Ta2Al3 (C2/m) | r2SCAN | mean distance from Al to its 12 nearest neighbours 2.862 Å
Ta4Al3Si3 (P2/c), 2 + 2 superlattice | r2SCAN | mean distance from Al to its 12 nearest neighbours 2.834 Å | mean distance from Si to its 12 nearest neighbours 2.794 Å